Calculated properties

## BaSrS2 [#166], evaluated at temperature T = 300 K
r²SCAN+rVV10 results
ω at 50% κph accumulation: 49 1/cm
ω at 90% κph accumulation: 123 1/cm

## LuCuS2 [P3m1], holes
r²SCAN+SOC results
300 K Seebeck coefficient when doped to 1e+18 carriers per cubic centimeter: 520 μV K⁻¹
300 K Seebeck coefficient when doped to 1e+19 carriers per cubic centimeter: 324 μV K⁻¹
300 K Seebeck coefficient when doped to 1e+20 carriers per cubic centimeter: 153 μV K⁻¹
300 K Seebeck coefficient when doped to 1e+21 carriers per cubic centimeter: 67 μV K⁻¹

## BaCaAs2 [#189], electrons as charge carriers
r²SCAN+SOC results
remark: The undoped crystal's own electrons and holes change the coefficient by 10 μV/K or more up to 10¹⁸ per cm³ at 300 K, up to 10¹⁹ at 600 K and up to 10²⁰ at 900 K, and the second set's often at heavier doping and lower temperature too. Those values hang on the gap, and on giving electrons and holes the same relaxation time. r2SCAN usually makes a gap too narrow. HSE06 gives these bands a gap of 0.46 eV
(S²σ/τ)_max at T = 300 K: 27 ×10¹⁰ W/(m K² s)
(S²σ/τ)_max at T = 600 K: 45 ×10¹⁰ W/(m K² s)
(S²σ/τ)_max at T = 900 K: 54 ×10¹⁰ W/(m K² s)

## I-phase copper(I) tetrathiomolybdate, evaluated at temperature T = 600 K
r²SCAN+rVV10 results
phonon thermal conductivity in the a direction inside one 100 nm grain: 3.6 W/m·K
b-axis lattice thermal conductivity of a single 100 nm grain: 3.6 W/m·K
intragrain lattice thermal conductivity along c for a grain size of 100 nm: 0.55 W/m·K

## cristobalite-like germanium(IV) selenide [#122], p-type carriers
HSE06+SOC results
300 K Seebeck coefficient when doped to 1e+18 carriers per cubic centimeter: 443 μV K⁻¹
300 K Seebeck coefficient when doped to 1e+19 carriers per cubic centimeter: 254 μV K⁻¹
300 K Seebeck coefficient when doped to 1e+20 carriers per cubic centimeter: 119 μV K⁻¹
300 K Seebeck coefficient when doped to 1e+21 carriers per cubic centimeter: 80 μV K⁻¹

## SrPbGeO4 [P212121]
r²SCAN results
longitudinal piezoelectric e constant maximised over direction: 0.28 C/m²
longitudinal piezoelectric d constant maximised over direction: 4.0 pC/N
maximum shear piezoelectric coefficient d: 12.3 pC/N
unsigned hydrostatic piezo coefficient dh: 0.0 pC/N
max. longitudinal piezo voltage constant g: 28.6 mV m/N
max. coupling kt²: 0.5 %

## Cs2Ba2US6 [#12]
r²SCAN+rVV10 results
ω_max: 339 1/cm
mean vibrational frequency: 147 1/cm
Debye temperature from the mean phonon frequency: 281 K
maximum phonon gap width Δω_max: 27 1/cm
zero-point vibrational energy: 27.3 meV per atom
gravimetric heat capacity at constant volume (298 K): 0.268 J/(g K)

## Cd2ZnSe3 [Imm2]
r²SCAN+rVV10 results
gravimetric heat capacity (T = 300 K): 0.273 J/(g K)

## Na2PdC2 [#164]
r²SCAN results
fixed-lattice dE_VBM/dT at 300 K: 0.27 meV/K
fixed-lattice zero-point renormalisation of the valence band edge: 70 meV
VB edge energy shift ΔEv at 300 K excluding lattice expansion: 126 meV

## Li6Sr3Nb2O11 [#51]
r²SCAN results
first moment of the normalized lithium partial phonon density of states: 400 1/cm
first moment of the normalized strontium partial phonon density of states: 150 1/cm
first moment of the normalized niobium partial phonon density of states: 258 1/cm
first moment of the normalized oxygen partial phonon density of states: 402 1/cm

## Ba4OSe2S [#74]
r²SCAN+rVV10 results
remark: has imaginary modes; without LO-TO splitting
top zone-centre optical mode: 239 1/cm

## CsSmO2 [#194], electrons as charge carriers
r²SCAN+SOC results
(S²σ/τ)_max at T = 300 K: 11 ×10¹⁰ W/(m K² s)
(S²σ/τ)_max at T = 600 K: 32 ×10¹⁰ W/(m K² s)
(S²σ/τ)_max at T = 900 K: 56 ×10¹⁰ W/(m K² s)